[r²SCAN+SOC] hexagonal YSc2Al6 (P6/mmm) (remark: doubtful: it includes the strain energy of another functional's geometry): formation energy = -0.51 eV per atom
[HSE06+D3(BJ)] Ti2Sn3Se10 (C2/m) (remark: doubtful: it includes the strain energy of another functional's geometry): formation energy = -0.65 eV per atom
[r²SCAN+D3(BJ)-ATM+SOC] Ti4TaN4 (I4/m) (remark: doubtful: it includes the strain energy of another functional's geometry): formation energy = -1.75 eV per atom
[PET-OMat-S (machine-learned potential)] trigonal Ti5V3Al2N6 (P3m1): formation energy = -1.31 eV per atom
[GGA-PBEsol] monoclinic Ag2In3Sn2 (C2/m): formation energy = 0.03 eV per atom
[HSE06+D3(BJ)] monoclinic InGaSe3 (P21/m), free-standing 2D crystal, thickness 1 layer (remark: doubtful: it includes the strain energy of another functional's geometry): formation energy = -0.40 eV per atom
[LAK] ScCuGa (Pnma) (remark: doubtful: it includes the strain energy of another functional's geometry): formation energy = -0.51 eV per atom
[DFT-LDA] rhombohedral Zr2WCr3 (R-3m) (remark: doubtful: it includes the strain energy of another functional's geometry): formation energy = -0.02 eV per atom